Calculated properties

Calculations on CuMgO2 [Cmme] with r²SCAN yield a maximum local magnetic moment of 0.55 Bohr magnetons, a magnetization of 0.00 T and an E(lowest non-FM order) − E(FM) of -98 meV per magnetic atom.
Calculations on Gd3Ga2 [P4/mbm] with r²SCAN (remark: the magnetic order is undecided) yield a maximum local magnetic moment of 7.46 Bohr magnetons, a magnetization of 0.00 T, an unsigned degree of spin polarisation at EF of 0.00 % and an E(lowest non-FM order) − E(FM) of -1 meV per magnetic atom.
With r²SCAN, we obtain for Ca7FeO88Ta32 [C2] (remark: the magnetic order is undecided) a maximum local magnetic moment of 3.34 Bohr magnetons and a magnetization of 0.03 T.
With r²SCAN+rVV10, we obtain for C2CaMnO6 [R-3] a maximum local magnetic moment of 4.24 Bohr magnetons, a magnetization of 0.00 T and an E(lowest non-FM order) − E(FM) of -4 meV per magnetic atom.